According to r²SCAN, the (100) La2CP surface [P1] (outermost layer La, subsurface 2 P and, on the other side, outermost layer La, subsurface P and La) has an avg. surface energy γ_s of 0.97 J m-2 and a tensile surface stress averaged over both faces and all in-plane directions of 0.7 N/m.

According to r²SCAN+rVV10, CrSI [Pmmn] has an electron affinity (EA) of a single layer of 5.07 eV, a net magnetic moment of the monolayer of 3 μB per formula unit, a monolayer thickness t (top to bottom atomic plane) of 5.96 angstrom, a monolayer strain on release from the crystal of 0.0 %, an interlayer d-spacing of the bulk of 8.83 angstrom and a minimum interlayer atom–atom distance of 4.16 angstrom.

According to r²SCAN with HSE06 band edges, a B dopant on a Si site in ABW-type AlRbSiO4 (remark: further charges may be stable) has a charge-state transition level (−1/0) referenced to the VBM of 2.80 eV and a charge-state transition level (−1/0) under the CBM of 3.45 eV.

At the r²SCAN+rVV10 with HSE06 band edges level, an In dopant on a Cd site in Cd2TeSe [P-4m2] (in the growth environment that most promotes this defect) shows a midgap formation energy of -0.23 eV.

At the r²SCAN level, higher manganese silicide Mn4Si7 shows a nearest-neighbour bond length d(Mn–Si) of 2.27 angstrom.

At the HSE level, the (110) KSb4F13 surface [I-4] (outermost layer half a plane of K, subsurface F, from the bulk band edges) shows a VBM depth below vacuum of 8.18 eV.

At the r²SCAN with HSE06 band edges level, Si on P's site in SrCa4P8 [C2/m] (site 4i at 0.45 0 0.34) (remark: further charges may be stable) shows a charge-state transition level (−1/+1) referenced to the VBM of 0.12 eV and a charge-state transition level (−1/+1) under the CBM of 1.75 eV.

At the r²SCAN+rVV10 with HSE06 band edges level, the Cs vacancy in Nb2Cs5S4Cl9 [Immm] (2a (0, 0, 0)) (remark: further charges may be stable) shows an unpaired electron count at charge 0 of 1 and an unpaired electron count at charge -1 of 0.00.

At the r²SCAN level, the (001) Sn2Ag2Sr surface [I4/mmm] (outermost layer half a plane of Ag, subsurface Sn) shows a surface formation energy of 0.83 J m-2.

According to r²SCAN, the (10-12) MgBa3Sb2O9 surface [P63/mmc] (outermost layer 2 O, subsurface half a plane of Ba4O2, O, Sb and BaO) has an outward relaxation of surface O atoms relative to the slab center of -0.21 angstrom.

According to r²SCAN with HSE06 band edges, O vacancy in LaYZn2As2O2 [P4mm] (in the growth that favours it most) (remark: further charges may be stable) has an energy of formation for net charge +2 with the electron chemical potential at the VBM of 0.33 eV, an energy of formation for net charge +1 with the electron chemical potential at the VBM of 0.79 eV and an energy of formation for net charge 0 with the electron chemical potential at the VBM of 2.09 eV.

At the r²SCAN level, the (010) CsOH·2H2O surface [Pca21] (outermost layer O, subsurface H, from the bulk band edges) shows an electron affinity of 0.61 eV.